Simulation summary

crystal  space group  case  method  remark  result
GeBi2Te4  -  two-dimensional crystal, uniaxial strain εyy = -0.8%, y in-plane and ⊥ shortest lattice vector  GLLB-SC  doubtful: the k-points may have missed a band edge, or a crossing of bands  hole mass (harmonic mean over directions) 0.519 m_e
ordered Ga0.5Al0.5P  #156  (11-20) plane strained biaxially by +2.4%, remaining dimensions unchanged  PBE  -  hole mass (harmonic mean over directions) 0.279 m_e; energy relative to the unstrained cell 13.69 meV/atom; mean in-plane stress, positive in tension 4.263 GPa
InGaO3  #155  (11-20) plane strained biaxially by -1.5%, remaining dimensions unchanged  PBE  doubtful  hole mass (harmonic mean over directions) 2.048 m_e
cubic SrTiO3  Pm-3m  -  PBE  doubtful  hole mass (harmonic mean over directions) 1.182 m_e
Ca2Mg4AsBi3  Cm  +2.4% uniaxial strain along [001]  PBE  -  hole mass (harmonic mean over directions) 0.092 m_e; energy relative to the unstrained cell 3.049 meV/atom; uniaxial stress, positive in tension 1.422 GPa
Al2InGaO6  R3  -  LAK  doubtful  hole mass (harmonic mean over directions) 1.996 m_e
NiV2O6  -  two-dimensional crystal  PBEsol  -  hole mass (harmonic mean over directions) 2.685 m_e; largest spin moment on one atom 1.449 μB
ordered Sn0.5Si0.5O2  #3  -  PBE  -  hole mass (harmonic mean over directions) 5.896 m_e